Formula  Symmetry  System  Functional  Remark  Result
Co  P63/mmc  cleavage through a sheet of S on Co sites in the (0001) plane, 4.78 S per nm² or 1 per 4 primitive cells of the plane, neutral cell, cut between atomic planes 1.98 Å apart, with S in the crystal before cleaving  DFT (PBEsol)  -  S Bader charge -0.62 e; shortest S-Co interatomic distance 2.2 angstrom; magnetic moment on the S atom 0.02 μB; expansion perpendicular to the sheet 0.05 angstrom
bare Ge(100) p(2×2) surface with tilted dimers  -  surface Ge atom (bonded to 3 Ge, and to Si of the adsorbate; 0.5 Å below the adsorbate-free surface's top heavy atom) beside reacted SiCl4 (split into Cl3Si (on Ge) and Cl (on Ge)), at a coverage of 0.78/nm²  r2SCAN ΔSCF on r2SCAN+rVV10 geometries  its lab check passed, but had no case like this; a 3p hole stands in for the 3d one; other products may be lower  Ge 3d5/2 core-electron binding energy (CEBE) from the adsorbate-free substrate's vacuum level on a scale anchored to one measured line 33.91 eV; XPS chemical shift of Ge 3d5/2 from the substrate component 0.12 eV; Ge 3d5/2 initial-state shift vs. the substrate line 0.02 eV; final-state (screening) contribution to the Ge 3d5/2 binding energy shift from the substrate line 0.10 eV
amorphous SiO2 with 4.1 OH/nm²  -  reaction O-H* + Ru(acac)2(CO)2 → O-Ru(acac)(CO)2* + Hacac (Ru(acac)2(CO)2 = bis(acetylacetonato)dicarbonylruthenium) at a full inhibitor layer of (dimethylamino)trimethylsilane (bound by SiMe3(NMe2) + H* → SiC3H9* + C2H7N; 2.8 per nm²), less one molecule per cell,, simulation cell cross-section 1.45 nm²  r2SCAN+rVV10  not checked against measurements; one patch of a glass that a learned potential made; the slab has a lower form  ΔE_rxn (separated reactants → adsorbed products) -0.08 eV; reaction energy from the separated reactants to the separated products 0.84 eV
β-Ga2O3:Sc (C2/m) with [Sc] = 3.2×10²¹ cm⁻³ (8.33% of the Ga sites)  -  r2SCAN cell dimensions of the dopant-free crystal, periodic neutral dopants on 6-coordinate sites with O ligands, spin-orbit effects excluded  r2SCAN meta-GGA  not checked against measurements  conduction electron group velocity as a fraction of the undoped band's at the filling level for one electron per dopant atom, corrected for folding by the dopant superlattice 0.95; conduction-band unfolding weight at the nominal Fermi energy for one electron per impurity 91 %; contribution of scandium orbitals to the conduction band at the hypothetical Fermi surface for one electron per dopant 3.9 %; replaced-atom character of the undoped conduction band at the energy corresponding to a filling of one electron per dopant 4.0 %
gas-phase dissociative ionization e⁻ + InMe2(iPr) → InMe2 + iPr⁺ + 2 e⁻  -  -  CCSD(T)//ωB97X-D3(BJ)  not checked against measurements  0 K thermochemical threshold energy 9.77 eV
PtSi thermal ALD (Pt(PF3)4 → SiCl4 → H2 pulse sequence) on PtSi(011) (Si-terminated, b < a < c)  -  doses: 10 Pa for 2 s then 100 Pa for 10 s then 100 Pa for 10 s, with 5 s purges  a mean-field microkinetic model on RPBE//rev-vdW-DF2 (worse than guessing on published processes)  this model missed its lab check; growth from the precursor alone may be false; saturation is unsure, as dense layers rebuild the surface; no growth of PtSi; that may be false, as this functional puts deposition too far uphill  net growth per cycle of platinum at a deposition temperature of 400 °C 0.00 atoms/nm²; net growth per cycle of silicon at a deposition temperature of 400 °C 0.00 atoms/nm²
AlMe3 adsorbed on fluorinated bixbyite In2O3(111), with 10.1 F per nm²  -  adsorbed as the whole molecule, 0.56 per square nanometre  r2SCAN+rVV10  not checked against measurements; partly dissociated, with a bond stretched by over 18%; one of several forms of this termination; at best metastable, as a reacted form is lower in r2SCAN+rVV10  adsorption energy relative to half a TMA dimer in the gas phase -1.63 eV
Si(OEt)4 adsorbed on bare CoSi2(111), ending in a Si-Co-Si trilayer  -  coverage 0.91 per nm², intact  r2SCAN+rVV10  not checked against measurements  electronic adsorption energy ΔE_ads, exothermic negative -1.71 eV